formula	system	functional	remark	result
clean monoclinic ZrO2(-111) surface	etch step F2(g) → F (on 1 O and 1 Zr) + F (on 1 Zr), with the surface's Zr-O parted (F2 breaking its F-F bond), in-plane cell area of 1.33 nm²	r2SCAN+rVV10	-	zero-point energy difference, product minus isolated reactants 0.04 eV
TiSi2O6 in the amorphous state	reaction Si-O + NH3 → Si-NH2 + H-O of one molecule with one Si-O bond, at one 1.64 Å bond between the attacked Si (bonded to 4 O) and the leaving O (bonded to 1 Si and 1 Ti, bond angle 140°), selected for its low transition state	r2SCAN+rVV10	a learned potential made the glass	ZPE(products) − ZPE(free reactant molecule) − ZPE(empty glass) 0.06 eV